Computed values

1. Sb3InSe2Te4, sheet, +0.75% uniaxial strain in its plane, at right angles to a shortest lattice vector: HSE06@PBE (remark: doubtful) electron affinity 4.29 eV
2. ordered W$_{0.5}$Mo$_{0.5}$S$_2$, freestanding sheet: GGA-PBEsol electron affinity 4.17 eV
3. SnGeSeTe, freestanding sheet, +0.8% uniaxial strain along a shortest lattice vector: rSCAN (remark: doubtful) electron affinity 3.30 eV
4. ScInSe$_2$Te, freestanding sheet: PW91 (remark: doubtful) electron affinity 4.78 eV
5. ordered InTe$_{0.5}$Se$_{0.5}$, freestanding sheet: r²SCAN (remark: doubtful) electron affinity 4.09 eV
6. SnO, sheet: GGA-PBEsol electron affinity 2.48 eV
7. ordered W$_{0.5}$Mo$_{0.5}$O$_3$, freestanding sheet, -2% biaxial strain in its plane: GGA-PBE (remark: doubtful) electron affinity 8.51 eV
8. SnSc$_2$Te$_4$, freestanding sheet: HSE electron affinity 4.43 eV
9. Bi4S3Se3, sheet: TPSS electron affinity 4.49 eV
10. SnSSe, freestanding sheet: GGA-PBEsol (remark: doubtful) electron affinity 5.44 eV
11. BiSbTe$_3$, freestanding sheet: GGA-PBE electron affinity 4.38 eV
12. WSeTe, sheet: GGA-PBE electron affinity 3.37 eV
13. Sn3ZnO4, sheet, +4.5% biaxial strain in its plane: revPBE+D3(BJ) (remark: doubtful) electron affinity 2.61 eV
14. Sb2STe2, sheet, +0.75% biaxial strain in its plane: PBE+D3 (remark: doubtful) electron affinity 5.45 eV
15. SnGeBi$_4$Te$_8$, freestanding sheet: DFT-LDA (remark: doubtful) electron affinity 5.05 eV
16. AsSbSeTe$_2$, freestanding sheet: GGA-PBE (remark: doubtful) electron affinity 4.86 eV
17. sodium hexachloroniobate(V) (NaNbCl$_6$), freestanding sheet, -1.5% biaxial strain in its plane: GGA-PBE electron affinity 5.36 eV
18. VSeTe, freestanding sheet: PW91 (remark: doubtful) electron affinity 5.25 eV
19. tungsten(IV) sulfide (WS$_2$), freestanding sheet, +2% biaxial strain in its plane: rSCAN electron affinity 4.44 eV
20. GaTe, sheet: DFT-LDA electron affinity 3.98 eV
21. MoS2, sheet: HSE electron affinity 4.19 eV
22. MoSeTe, sheet: GGA-PBE (remark: doubtful) electron affinity 4.01 eV
23. indium sesquitelluride (In$_2$Te$_3$), freestanding sheet, on the lattice of Sb2Te3: PBEsol+D3 electron affinity 4.20 eV
24. elemental phosphorus (P), freestanding sheet, +0.8% biaxial strain in its plane: GGA-PBE electron affinity 4.07 eV